Calculated properties

| Crystal | Space group | Method | SOC-corrected r2SCAN band gap [eV] | observed |
|---|---|---|---|---|
| CsInP2O7 | No. 14 | r2SCAN + spin-orbit coupling | 4.84 | - |
| KCa7Si3O12F3 | P31c | r2SCAN + spin-orbit coupling | 5.52 | - |
| RbAlTe2 | No. 140 | r2SCAN + spin-orbit coupling | 1.99 | - |
| C24H16N2 | P-1 | r2SCAN + spin-orbit coupling | 1.70 | - |
| C17H8Br2F4O2 | P-1 | r2SCAN + spin-orbit coupling | 1.64 | - |
| CsRbCdCl4 | No. 107 | r2SCAN + spin-orbit coupling | 3.86 | - |
| C10H6Cl3NO2S | No. 2 | r2SCAN + spin-orbit coupling | 1.52 | - |
| KCuF6 | No. 166 | r2SCAN + spin-orbit coupling | 1.05 | - |
| CaInP | No. 156 | r2SCAN + spin-orbit coupling | 0.73 | - |
| PTeCl9 | Ima2 | r2SCAN + spin-orbit coupling | 2.21 | - |
| La3AgGeS7 | No. 173 | r2SCAN + spin-orbit coupling | 2.27 | band gap 2.5 eV (hexagonal) |
| Cs2Ag2ZrTe4 | No. 21 | r2SCAN + spin-orbit coupling | 1.60 | - |
| β-As2Te3 | - | r2SCAN + spin-orbit coupling | 0.22 | As2Te3 (amorphous): optical gap 0.83 eV (298 K, Tauc gap) |
| TlPbAsF6 | No. 143 | r2SCAN + spin-orbit coupling | 3.81 | - |
| Cs3Pb2SnCl9 | No. 164 | r2SCAN + spin-orbit coupling | 0.77 | - |
| C17H12ClN3O5 | No. 2 | r2SCAN + spin-orbit coupling | 2.14 | - |